First-principles data

- TaV2Os [F-43m, cubic]: DFT-r2SCAN calculated VBM–CBM gap 0.0 eV
- glaserite-type Na2BaMg(PO4)2 [P-3m1, trigonal]: DFT-HSE06 calculated VBM–CBM gap 6.8 eV
- CaTcRuP2 [I-4m2]: DFT-r2SCAN calculated VBM–CBM gap 0.0 eV
- LiNbO3-type lithium tantalate: DFT-HSE06 calculated VBM–CBM gap 5.4 eV [lab value: band gap 4.7 eV]
- YAc2ScO6 [R3]: DFT-r2SCAN calculated VBM–CBM gap 4.8 eV
- LiFeCr2O6 [R3, rhombohedral]: r2SCAN+U calculated VBM–CBM gap 0.0 eV
- Ba2CuSbF2 [R3m, rhombohedral]: r2SCAN+rVV10 calculated VBM–CBM gap 0.2 eV
- CsMgSb [P-6m2, hexagonal]: DFT-HSE06 calculated VBM–CBM gap 1.4 eV
- ScGaS3 [Pmn21, orthorhombic]: DFT-HSE06 calculated VBM–CBM gap 2.7 eV
- Sr2(BO3)(IO3) [Pm, monoclinic]: DFT-r2SCAN calculated VBM–CBM gap 1.9 eV
- MgCuAl [P-62m]: DFT-r2SCAN calculated VBM–CBM gap 0.0 eV
- Ag3CuBr4 [P-43m]: DD-r2SCANH with spin-orbit coupling calculated VBM–CBM gap 2.7 eV